{"formula": "TlPd9Ti2", "sg": "#123", "xc": "r²SCAN", "formation energy [eV/atom]": -0.54}
{"formula": "Y3SiN2", "sg": "#194", "xc": "LDA", "theoretical band gap [eV]": 0.00}
{"formula": "GaZn", "sg": "#63", "xc": "r²SCAN", "bulk modulus [GPa]": 74}
{"formula": "Sc4BiSe3", "sg": "#47", "xc": "GGA-PBEsol", "volume [Å³/atom]": 21.3}
{"formula": "Cu16Cs16TeSe15", "sg": "#42", "xc": "HSEsol", "theoretical band gap [eV]": 2.56}
{"formula": "AlHgCu2S4", "sg": "#121", "xc": "r2SCAN+rVV10", "volume [Å³/atom]": 19.5}
{"formula": "ZnSiAsP", "sg": "#24", "xc": "r²SCAN", "binding energy of a hydrogen-like donor [meV]": 37.5, "orbital radius of a hydrogen-like donor [Å]": 16.0, "static permittivity that screens a point charge": 11.9}
{"formula": "Ga7Fe8CuTe8O48", "sg": "#149", "xc": "HSE06", "volume [Å³/atom]": 10.5}
{"formula": "β-Sr2SiO4", "sg": "P21/c", "case": "(001) surface", "xc": "HSE06, as a correction to r2SCAN", "remark": "about 1.2 eV more on a face of like energy", "electron affinity by HSE06 [eV]": -1.13, "ionisation energy by HSE06 at the most stable face [eV]": 5.18}
{"formula": "L10 PtCo (101) surface", "xc": "RPBE", "adsorption energy of O by RPBE [eV]": 0.655}
{"formula": "chalcopyrite CuGaTe2", "sg": "I-42d", "case": "(110) surface", "xc": "RPBE", "remark": "on (110), C next to Ga, O to Ga and Te", "barrier to splitting gaseous CO2 in RPBE [eV]": 2.664, "transition-state energy for splitting CO2 in RPBE [eV]": 2.66}
{"formula": "BaCu2O2", "sg": "I41/amd", "case": "(100) surface", "xc": "r2SCAN+rVV10", "semilocal electron affinity [eV]": 1.96, "semilocal ionisation energy [eV]": 3.52}